Crystal, Symmetry, Case, Functional, Remark, "r_min(S–Li), charge state q = -1 [Å]", Sulfur displacement from the lattice site in the -1 charge state [Å]
ferroelectric LiNbO3, R3c, S on O's site, hybrid DFT (HSE06), this charge state isn't settled, 2.20, 0.40